Computed values

harmonic transition-state theory on rev-vdW-DF2 gives the splitting of surface-bound SiH3Cl into surface-bound SiH3 and one chlorine adatom on the molybdenum/silicon-terminated (110) face of tetragonal MoSi2 (remark: this method missed its lab check on barriers; it probably has a faster way to split) a 200 °C forward rate constant, log10(k/s⁻¹) of 11.6, a 300 °C forward rate constant, log10(k/s⁻¹) of 11.8, a 400 °C forward rate constant, log10(k/s⁻¹) of 11.9, a log10 of the backward rate constant in site⁻¹ s⁻¹ at 300 °C and unit coverages of 10.5 and a common logarithm of the reaction probability per molecule striking the surface from the gas at 300 °C of 0.0.
harmonic transition-state theory on optB88-vdW//rev-vdW-DF2 gives the decomposition of surface-bound (CH3)2NNH2 to surface-bound CH3N(CH2)NH2 and hydrogen adatom on Rh(111) (remark: the same calculation in rev-vdW-DF2 missed its lab check on barriers) a 200 °C forward rate constant, log10(k/s⁻¹) of 5.3, a 300 °C forward rate constant, log10(k/s⁻¹) of 6.6, a 400 °C forward rate constant, log10(k/s⁻¹) of 7.5, a log10 of the backward rate constant in site⁻¹ s⁻¹ at 300 °C and unit coverages of 4.7 and a common logarithm of the reaction probability per molecule striking the surface from the gas at 300 °C of 0.0.
harmonic transition-state theory on RPBE//rev-vdW-DF2 gives the reaction TaF* → Ta* + F* on N-terminated ε-TaN(10-11) a 200 °C forward rate constant, log10(k/s⁻¹) of -2.9, a 300 °C forward rate constant, log10(k/s⁻¹) of -0.3, a 400 °C forward rate constant, log10(k/s⁻¹) of 1.6 and a log10 of the backward rate constant in site⁻¹ s⁻¹ at 300 °C and unit coverages of 6.5.
harmonic transition-state theory on r2SCAN+rVV10//rev-vdW-DF2 gives the reaction Ru(C2H5)Cp(CO)2* + O* → Ru(cyclo[CCHCHCHCH])(C2H5)(CO)2* + OH* on Ru(0001) (remark: the same calculation in rev-vdW-DF2 missed its lab check on barriers) a log10 of the forward rate constant in s⁻¹ at 200 °C, per site at unit coverages of 1.2, a log10 of the forward rate constant in s⁻¹ at 300 °C, per site at unit coverages of 3.2 and a log10 of the forward rate constant in s⁻¹ at 400 °C, per site at unit coverages of 4.7.